DFT results

r²SCAN+rVV10 gives a top Zr atom (originally bonded to 6 F) carrying 1 OCH3 (the surface has 1 F fewer) on amorphous ZrF4 (1.39 nm² cell) (remark: one site of one small amorphous model) a Bader charge on Zr of 2.82 e, a total Bader charge of the ligands of -0.51 e, an outward displacement Δz of the zirconium atom of 0.00 Å, a shortest surface bond of the Zr atom of 2.04 Å and a remaining back-bond count of the Zr atom to the surface of 5.